Computed values

compound	case	method	remark	projectile depth after 1.2 fs [Å]	projectile depth after 7.1 fs [Å]	projectile depth after 13 fs [Å]	projectile depth after 19.3 fs [Å]	projectile depth after 24.1 fs [Å]	projectile depth after 39.1 fs [Å]
Cl-Si(111) with one Si-Cl bond on each topmost Si atom	one impact of a neutral 25 eV Ar atom, incident along the normal, aimed at a point 0.1 Å from the highest Si atom, on a line that passes 0.10 Å from Cl 2.1 Å above the top and 0.10 Å from Si at the top, slab at 0 K, depths below the host's highest atom, negative above it	r²SCAN molecular dynamics	one trajectory, not a mean	-5.73	-5.08	-4.44	-3.79	-3.43	-3.28